{"compound": "orthorhombic TaNbW2S8", "space_group": "Pmm2", "system": "(010) biaxial strain, ε = +4.5%", "method": "PBE+D3(BJ)", "distance from Nb to its farthest first-shell neighbor [Å]": 2.513, "εzz (z normal to the (010) plane) [%]": -1.300}
{"compound": "Sr2RuNbO6", "space_group": "C2/m", "system": "+2% uniaxial strain along [010]", "method": "DFT-PBEsol", "distance from Nb to its farthest first-shell neighbor [Å]": 1.983, "average lateral strain [%]": -0.607}